DFT results

triclinic GeSi₉C₂ (space group P1), neutral v_Si (site 9 of 9), 24 atoms per supercell, pure elements as reference | optB88-vdW (remark: doubtful: it includes the strain energy of another functional's geometry) | formation energy 1.82 eV
CoAgAs4 (space group P21/c), neutral Ag vacancy, 24-atom cell, from the pure elements | PBEsol (remark: doubtful: it includes the strain energy of another functional's geometry) | formation energy 0.09 eV
calcite-type InBO3 (space group R-3c), neutral B vacancy, 40-atom cell, from the pure elements | MACE-MPA-0 (machine-learned potential) | formation energy 10.05 eV
hexagonal LaYH₆O₆ (space group P-6), neutral Liᵢ, 28 atoms per supercell, pure elements as reference | r²SCAN | formation energy 0.63 eV
rhombohedral GeSi₅N₈ (space group R-3m), neutral v_N (next to 4 Si), 28 atoms per supercell, pure elements as reference | PBEsol | formation energy 5.21 eV
CuPt-type InGaP₂, neutral In_P (next to 1 Ga and 3 In), 28 atoms per supercell, pure elements as reference | LDA (remark: doubtful: it includes the strain energy of another functional's geometry) | formation energy 2.87 eV
monoclinic Mo₄SSe₃Te₄ (space group Pm), neutral v_Se (site 3 of 3), 24 atoms per supercell, pure elements as reference | r²SCAN+rVV10 | formation energy 3.42 eV
monoclinic ZnS (space group Cm), neutral S_Zn (site 5 of 5), in the zinc-rich limit, using a cell of 30 atoms | PET-MAD-S 1.6+D3(BJ) (machine-learned potential) | formation energy 6.60 eV
rhombohedral ScAl₂GaO₆ (space group R3), neutral Hᵢ, 40 atoms per supercell, pure elements as reference | rev-vdW-DF2 (remark: doubtful: it includes the strain energy of another functional's geometry) | formation energy 3.16 eV
triclinic Al₅InGa₂P₆As₂ (space group P1), neutral Cuᵢ, 32 atoms per supercell, pure elements as reference | PET-OMat-S (machine-learned potential) | formation energy 1.44 eV
rhombohedral MgZnO₂ (space group R3m), neutral v_O (next to 1 Mg and 3 Zn), 28 atoms per supercell, pure elements as reference | r²SCAN | formation energy 4.65 eV
FeCoNi (space group P3m1), neutral Fe vacancy, 27-atom cell, from the pure elements | MACE-MPA-0 (machine-learned potential) | formation energy 1.55 eV
rhombohedral K₄BePAs (space group R3m), neutral P_Be, 28 atoms per supercell, pure elements as reference | PBE+D3 (remark: doubtful: it includes the strain energy of another functional's geometry) | formation energy 0.09 eV
CrPb2O5 (space group C2/m), neutral O vacancy (site 3 of 4), 32-atom cell, from the pure elements | r²SCAN | formation energy 3.05 eV
trigonal Nb₂W₂S₅Se₃ (space group P3m1), neutral S_Se (site 2 of 3), 48 atoms per supercell, pure elements as reference | PET-MAD-S 1.6 (machine-learned potential) (remark: doubtful: it includes the strain energy of another functional's geometry) | formation energy -0.59 eV
trigonal Ge₃Si₃C₂ (space group P3m1), neutral v_C (next to 1 Ge and 3 Si), 32 atoms per supercell, pure elements as reference | PBEsol | formation energy -2.32 eV
monoclinic Ga₇PAs₄Sb₂ (space group Cm), neutral As_Ga (site 5 of 7), 42 atoms per supercell, pure elements as reference | PET-OMat-S (machine-learned potential) | formation energy 1.73 eV
rhombohedral GeSi₉ (space group R3m), neutral Si_Ge, in the silicon-rich limit, using a cell of 40 atoms | r²SCAN (remark: doubtful: it includes the strain energy of another functional's geometry) | formation energy 0.05 eV
Sn2Si4C5Ge (space group Cm), neutral C vacancy (site 4 of 5), 36-atom cell, from the pure elements | LDA (remark: doubtful: it includes the strain energy of another functional's geometry) | formation energy 1.17 eV
hexagonal NbSiC₂ (space group P6₃mc), neutral v_Si, 32 atoms per supercell, pure elements as reference | PET-OMat-S (machine-learned potential) | formation energy 4.18 eV
cubic TaB (space group Fm-3m), neutral v_B, in the tantalum-rich limit, using a cell of 32 atoms | PBEsol | formation energy 0.24 eV
tetragonal NaMnSb (space group P4/nmm), neutral v_Mn, 24 atoms per supercell, pure elements as reference | PW91 (remark: doubtful: it includes the strain energy of another functional's geometry) | formation energy 1.11 eV
rhombohedral InGaN₂ (space group R3m), neutral v_N (next to 3 Ga and 1 In), 28 atoms per supercell, pure elements as reference | r²SCAN+D4 | formation energy 2.97 eV
orthorhombic TiVGe₂Si₂ (space group F222), neutral Va_V, 36 atoms per supercell, pure elements as reference | r²SCAN+rVV10+SOC (remark: doubtful: it includes the strain energy of another functional's geometry) | formation energy 2.92 eV
argutite (GeO₂), neutral v_Ge, in the germanium-rich limit, using a cell of 24 atoms | PBE (remark: doubtful: it includes the strain energy of another functional's geometry) | formation energy 11.08 eV
monoclinic ZrTi₂SnTe₈ (space group P2/m), neutral Ti_Te (next to 2 Ti and 1 Zr), 24 atoms per supercell, pure elements as reference | LDA (remark: doubtful: it includes the strain energy of another functional's geometry) | formation energy 2.18 eV
rhombohedral Mg₂NCl (space group R-3m), neutral Mgᵢ, 28 atoms per supercell, pure elements as reference | SevenNet-0 (machine-learned potential) | formation energy 2.83 eV
PbCdTe2 (space group R-3m), neutral Te-on-Cd antisite, 28-atom cell, from the pure elements | r²SCAN | formation energy 2.02 eV
Sn3GeO8 (space group P2/m), neutral Ge-on-Sn antisite (site 1 of 2), 24-atom cell, from the pure elements | r²SCAN (remark: doubtful: it includes the strain energy of another functional's geometry) | formation energy 0.77 eV
LaScNb2O8 (space group I-4), neutral Cu interstitial, 24-atom cell, from the pure elements | PBEsol (remark: doubtful: it includes the strain energy of another functional's geometry) | formation energy 3.91 eV
monoclinic Sc₄In₃N₇ (space group C2/m), neutral v_In (site 2 of 2), 28 atoms per supercell, pure elements as reference | SevenNet-l3i5 (machine-learned potential) | formation energy 2.49 eV
trigonal NbSnSe₄ (space group P-3m1), neutral v_Se (next to 3 Sn), 24 atoms per supercell, pure elements as reference | LDA (remark: doubtful: it includes the strain energy of another functional's geometry) | formation energy 1.35 eV